Simulation summary

RPBE predicts that F_O (next to 1 Hf and 2 W) in orthorhombic Hf1 O8 Ti1 W2 (space group Cmmm) (on 1 of 16 sublattice sites) has an average DOS within approximately ±0.4 eV of the Fermi level of 0.346 states/eV per atom. RPBE gives ZrSSe (space group P63mc) (remark: doubtful) an average DOS within approximately ±0.2 eV of the Fermi level of 0.151 states/eV per atom. WC predicts that the (0 1 0) surface of orthorhombic Hf1 Mo1 P2 (space group Imm2) (film 6.8 angstroms in thickness) has a total density of states (TDOS) at EF of 0.768 states/eV per atom. DFT-PBEsol gives Mn_Ti (site 2 of 3) in orthorhombic Si4 Ti3 V1 (space group Pmmm) (16.7% Mn doping) an average DOS within approximately ±0.4 eV of the Fermi level of 0.696 states/eV per atom, a spin polarization ratio near the Fermi energy of 5.21 % and a largest on-site spin moment of 1.890 μ_B. Stillinger-Weber (force field) gives tetragonal S1 Se4 Zn5 (space group I4̄m2) (remark: without LO-TO splitting) a highest Γ-point phonon frequency of 434 cm^-1. RPBE+D3 gives Cl substituting for O in CsO (space group Immm) (1 in 16) a calculated largest energy gap near the Fermi level of 2.111 eV and a calculated E_gap (HOMO-LUMO) of 0.000 eV. DFT-PBE predicts that neutral Va_In (site 5 of 6) in monoclinic As5 In6 Sb1 (space group Pm) (24-atom supercell, referenced to the pure elements) (remark: doubtful) has a formation energy of 3.10 eV. DFT (LDA) gives a (11-20) film of BaSi2 (about 10 Å thick) an average DOS within approximately ±0.2 eV of the Fermi level of 0.319 states/eV per atom. PBE+D3(BJ) gives rhombohedral Br1 I1 Ni1 (space group R3m) a largest on-site spin moment of 1.258 μ_B. PBE+D3(BJ) predicts that an atomically thin sheet of monoclinic Ga1 In1 S1 Se1 (space group Cm) (2L) has a mean nearest-neighbour distance of 2.459 angstrom, a z_max − z_min of the atomic positions of 13.40 angstrom and an avg. interlayer spacing of 8.057 angstrom. DFT-PBEsol gives the (1 1 0) surface of B2 CuZn (film 12.3 angstroms in thickness) a surface energy σ of 1.35 J m⁻². DFT-PBE gives CrB-type SrSi (remark: doubtful) a ⟨vF⟩ of 3.613 10⁵ m/s. DFT-r2SCAN predicts that Ni_Pt in half-Heusler YPtBi (on 1 of 8 sublattice sites) has a length of lattice vector a of 6.679 angstrom, a mean distance between the dopant and its 8 nearest neighbours of 2.844 angstrom and a change in average atomic volume of -1.192 %. DFT-PBE gives the (11-20) surface of InAl2P3 (space group P3m1) (4.0 Å film) an E_vac − E_VBM of 5.85 eV. PBE+D3(BJ) gives the (0001) surface of trigonal Te (space group P3₁21) (film 9.9 angstroms in thickness) a surface energy σ of 0.63 J m⁻². rev-vdW-DF2 gives monoclinic Bi2 Ga1 Sb1 Te6 (space group Cm) an avg. interlayer spacing of 10.11 angstrom. PET-OMAD-S (machine-learned potential) predicts that the (100) surface of ZrPtSi2 (space group Pmn21) (6.1 Å film) has a surface energy σ of 1.39 J m⁻². r²SCAN+rVV10 predicts that rhombohedral S2 Ta1 (space group R3̄m) (remark: doubtful: it includes the strain energy of another functional's geometry) has an E_form of -1.23 eV per atom. Measurements on S2 Ta1 (phase not stated) find a formation enthalpy of -84.6 kcal/mol (298 K). DFT-PBEsol predicts that neutral Va_Zr in rhombohedral As2 Sr1 Zr1 (space group R3̄m) (28-atom host supercell) has a mean outward displacement of first-shell atoms from the defect site of -0.004 angstrom and a maximum host-atom displacement of 0.093 angstrom. vdW-DF2 predicts that orthorhombic Au2 Br3 Cl3 Cs2 (space group Fmm2) has a CBM effective mass of 0.32 m_e. HSEsol predicts that the (112̄0) surface of rhombohedral B2 N1 P1 (space group R3m) (film 5.8 angstroms in thickness) has a calculated min. direct gap of 2.027 eV. DFT-PBEsol predicts that hexagonal Cl1 Te1 Y1 (space group P6₃mc) has a calculated min. direct gap of 1.954 eV. SevenNet-l3i5 (machine-learned potential) predicts that cubic Cr1 Ni2 S4 (space group Fd3̄m) has a bulk elastic modulus of 82 GPa. DFT-PBE gives triclinic Nb1 O8 Sc2 Ta1 (space group P1) a CBM effective mass of 1.66 m_e.